Calculated properties

Within RS-DDH, Al7P2As3Sb2 [R3m] is found to have a calculated widest DOS gap near the Fermi level EF of 0.954 eV and a calculated occupied-unoccupied gap of 0.954 eV.